Computed values

| crystal | symmetry | system | functional | remark | result |
|---|---|---|---|---|---|
| rhombohedral CuAu3 | No. 166 | (11-20) face, 7.1 Å thick film | DFT (PBEsol) | - | work function 5.0 eV |
| tetragonal CoScBN | No. 129 | - | DFT-LDA | - | density of states within about 0.4 eV of the Fermi level 0.369 states/eV per atom |
| orthorhombic Ni4Pt3 | No. 71 | - | MACE-MPA-0 (machine-learned potential) | without LO-TO splitting | top optical phonon 218 cm-1 |
| wolframite TaInO4 | No. 13 | O-site C (C_O) (next to 1 In and 2 Ta), 1/16 substitution | mTASK | - | net spin moment of the cell 2 μB; largest spin moment on one atom 0.857 μB |
| orthorhombic In6YLa5 | No. 71 | (010) face, 7.7 Å thick film | MS-PBEl | doubtful: it includes the strain energy of another functional's geometry | surface energy 1.0 J/m2 |
| Ca2Pb4Te3Se3 | Pmmm | - | DFT (PBEsol) | - | onset of strong absorption (10 per μm) 1.618 eV; reflectance at 589 nm 50.75 %; refractive index at 589 nm 5.192; extinction coefficient at 589 nm 1.957; refractive index at 193 nm 0.838; extinction coefficient at 193 nm 1.761 |
| monoclinic VNbO5 | No. 11 | - | MS1 | - | computed band gap 2.3 eV |
| monoclinic AlBi2ScO6 | No. 14 | Bi-site Si (Si_Bi), 1/8 substitution | r2SCAN+rVV10 | - | computed widest gap near the Fermi level 1.704 eV; computed gap between filled and empty levels 0.969 eV |
| monoclinic Sn3TiS3Se5 | No. 6 | 2D slab, 2 monolayers | PET-OMat-S+D3(BJ) (machine-learned potential) | - | cleavage energy 0.4 J/m2 |
| tetragonal Al4Au2YSi | No. 129 | Au-site Pt (Pt_Au) (5-fold site), 1/8 substitution | r2SCAN meta-GGA | - | substitution energy -1.5 eV |
| SnGa2Au2Sr | - | (11-20)-cut slab, approximately 9 Å thick, with Cd on the outermost Au sites | OFR2 | - | work function 3.7 eV |
| Ca4Mg4Si3Ge | I4mm | - | DFT (PBEsol) | - | energy of formation -0.5 eV/atom |
| orthorhombic ReMo3Se8 | No. 44 | Se-site As (As_Se) (site 4 of 4), 1/16 substitution | HSE06+D3(BJ) | - | density of states within about 0.4 eV of the Fermi level 0.132 states/eV per atom |
| ZnSO4 | Pnma | As substituting for O (site 2 of 3), 3.12% As | r2SCAN meta-GGA | - | lattice constant a 8.786 Å; lattice constant b 6.882 Å; lattice constant c 4.789 Å; mean distance from the doped site to its nearest neighbour 2.214 Å; change in volume per atom 6.035 % |
| ScTiCu4Al2 | P4/mmm | - | OFR2 | - | density of states within about 0.4 eV of the Fermi level 0.320 states/eV per atom |
| SrMg4In8 | C2/m | neutral In-on-Mg antisite, 26-atom cell, from the pure elements | r2SCAN meta-GGA | - | defect formation energy 0.4 eV |
| Cs2InBr4Cl | I4mm | - | PET-OMat-S+D3(BJ) (machine-learned potential) | - | energy of formation -1.7 eV/atom |
| tetragonal AlFeMn | No. 129 | - | DFT (PBEsol) | - | density of states within about 0.4 eV of the Fermi level 1.031 states/eV per atom; spin polarisation near the Fermi level 23.72 %; shear modulus (Hill average) 110.2 GPa; Young's modulus (Hill average) 273.0 GPa; elastic constant C11 283.4 GPa; elastic constant C12 83.02 GPa |
| hexagonal ZrO | No. 189 | Zr-site Ag (Ag_Zr) (6-fold site), 1/18 substitution | HISS | - | density of states within about 0.4 eV of the Fermi level 0.192 states/eV per atom |
| AgRhSr4 | - | (010)-cut slab, slab thickness of about 14 Å, indexed in the ordered cell, Sr atoms nearest the surface replaced with La | BEEF-vdW | - | work function 3.0 eV |
| Cs2ThCl6 | Fm-3m | (111) surface, 12.3 Å film | HSE06 hybrid DFT | - | surface energy 0.0 J/m2 |
| orthorhombic Ga2SrS2Se2 | No. 66 | neutral Ga-site vacancy (V_Ga), 42-atom supercell, referenced to the pure elements | DFT (PBEsol) | - | defect formation energy 4.3 eV |
| tetragonal BiCuBaAs | No. 129 | neutral Ba-site vacancy (V_Ba), supercell size: 32 atoms | HSE06 hybrid DFT | - | density of states within about 0.4 eV of the Fermi level 0.443 states/eV per atom |
| monoclinic TeSe2 | No. 12 | 2D slab, 2 monolayers | GW (G0W0@r2SCAN) | - | computed smallest direct gap 2.297 eV |
| rhombohedral AuCrF6 | No. 148 | neutral Au-site vacancy (V_Au), 32-atom supercell, referenced to the pure elements | r2SCAN meta-GGA | doubtful | defect formation energy 1.4 eV |
| tetragonal Tl9GdTe6 | No. 87 | - | MS-PBEl | - | largest spin moment on one atom 6.839 μB |
| hexagonal NiO2 | No. 186 | 2D slab, 2 monolayers | HSE06+D3 | - | electron affinity 6.8 eV |
| tetragonal In2Ca4O | No. 141 | (001) face, 13.7 Å thick film | MACE-MPA-0 (machine-learned potential) | - | surface energy 0.6 J/m2 |
| tetragonal PtIr8 | No. 139 | (101) face, 6.9 Å thick film | HSE06 hybrid DFT | - | computed band gap 0.0 eV |
| Ti5Ru6Zn | Immm | neutral Zn-on-Ru antisite (next to 6 Ru, 6 Ti and 2 Zn), 24-atom cell | r2SCAN meta-GGA | - | density of states within about 0.4 eV of the Fermi level 0.385 states/eV per atom |
| Li3AcAs2 | C2/m | - | HSE06 hybrid DFT | - | bulk modulus 51 GPa |
| Zr2VTe6 | C2/m | - | PBEsol+DMFT | - | largest lasting moment of a d shell in the paramagnet 1.919 μB; largest instantaneous moment of a d shell 2.470 μB; mass enhancement of the quasiparticles 2.665 |